r2SCAN+D4 predicts that In2 O5 Sr2 [I-42m] has an E_f of -2.31 eV/atom. DFT (LDA) gives Ca2RuPtO6 [C2/m] (remark: doubtful: it includes the strain energy of another functional's geometry) an E_f of -2.06 eV/atom. DFT-r2SCAN predicts that Ag1 F5 O1 Rb2 Zr1 [I4mm] has an E_f of -3.00 eV/atom. DFT-HSE06 predicts that Ag1 Ga1 Sr1 Zn1 [R3m] has an E_f of -0.27 eV/atom. r2SCAN+D3(BJ) predicts that S5 Se1 Ti3 [P31m] has an E_f of -1.54 eV/atom. DFT (LDA) predicts that TaGeP [P4/nmm] (remark: doubtful: it includes the strain energy of another functional's geometry) has an E_f of -0.52 eV/atom. DFT-PBEsol predicts that SiC3N4 [Pm] has an E_f of 0.16 eV/atom. r2SCAN+SOC predicts that Al1 Ga1 N2 V4 [P-6m2] has an E_f of -0.87 eV/atom.